First-principles data

Compound & Space group & Case & Functional & Electron affinity (EA) [eV] \\
\hline
CoFeLa2O6(11-20) slab & R-3 & top layer 2 O, then O, from the bulk band edges & r²SCAN+U & 4.0 \\
F3Ge3O4P(10-10) slab & R3 & top layer a half-occupied layer of F, then Ge (out of GeF), GeO (out of Ge2O) and O, from the bulk band edges & HSE & 2.2 \\
double perovskite IrLa2LiO6(011) slab & - & top layer 2 Li, then O, from the bulk band edges & r²SCAN & 2.8 \\
Hf7O16Zr(001) slab & P1 & top layer 2 O, then 2 O, 2 Hf and HfZr, from the bulk band edges & HSE & 2.7 \\
Heusler Ru2SnTi(100) slab & Fm-3m & top layer a half-occupied layer of Ru, then TiSn, from the bulk band edges & HSE & 2.4 \\
HfS5Sr2Zn(100) slab & Cmc21 & top layer a half-occupied layer of HfS5Sr2Zn, then HfS5Sr2Zn, from the bulk band edges & r²SCAN & 3.8 \\
As4Cu6S12Zn3(11-20) slab & R3 & top layer S, then Cu and ZnS, from the bulk band edges & HSE & 4.1 \\
Cu2BeGeS4 & I-42m & (001) surface, ending in half a plane of Cu over 2 S, from the bulk band edges & r²SCAN & 3.8 \\
Mg3CdTe4 & P-43m & (100) surface, ending in Cd (out of MgCd) over 2 Te, from the bulk band edges & r²SCAN+rVV10 & 3.4 \\
As3Ga4P(100) slab & P-43m & top layer a half-occupied layer of Ga, then AsP, from the bulk band edges & HSE & 3.4 \\
BPSi2(001) slab & I-42d & top layer 2 Si, then BP, from the bulk band edges & HSE & 4.6 \\
F3Mg3N(210) slab & Pm-3m & top layer MgF2, then Mg2NF, from the bulk band edges & r²SCAN & 1.4 \\
Cs2Mn3Te4(001) slab & Ibam & top layer a half-occupied layer of Cs, then 2 Te, from the bulk band edges & r²SCAN+rVV10 & 0.5 \\
BiGa2S4(110) slab & P4/nnc & top layer a half-occupied layer of Bi, then S, from the bulk band edges & HSE & 2.6 \\
strontium nitride bromide(10-14) slab & R-3m & top layer Sr, then NBr, from the bulk band edges & HSE & 0.8 \\
tetragonal palladium difluoride(100) slab & - & top layer F, then Pd, from the bulk band edges & r²SCAN & 5.7 \\